Simulation summary

Compound & Space group & Functional & Remark & Energy of mixing ΔE$_{mix}$ (reference states: BaCaBiBr and BaSrBiBr, both in space group R$\bar{3}$m) [meV per atom] \\
\hline
Ba2SrCaBi2Br2 & R3m & LDA & doubtful: it includes the strain energy of another functional's geometry & 6.173 \\